amorphous Ga-Zn oxide (Ga:Zn = 5:1), O atom (bonded to 2 Ga and 1 Zn; 3.17 Å from the defect) at interstitial H (charge -1; as a hydroxyl; nearest metals Zn at 2.2 Å, Ga at 2.6 Å, Ga at 2.7 Å, Ga at 2.8 Å and Ga at 2.9 Å) by HSE06 on r²SCAN geometries (remark: such values missed their lab check; a learned potential made the glass; metals trap two of the electrons; includes a lasting rearrangement of the glass) -> NQCC C_Q for ¹⁷O 6.12 MHz
non-crystalline Ga-Zn oxide of metal composition Ga:Zn = 2:1, O atom (bonded to 1 Ga and 3 Zn; 3.39 Å from the defect) at an O vacancy (charge +2; the missing O was bonded to 2 Ga and 2 Zn; nearest metals Ga at 2.1 Å, Ga at 2.3 Å, Zn at 2.4 Å, Zn at 2.7 Å and Ga at 3.6 Å) by r²SCAN (remark: such values missed their lab check; a learned potential made the glass; the sign means little, as η is near 1) -> NQCC C_Q for ¹⁷O 2.31 MHz, EFG tensor asymmetry 0.99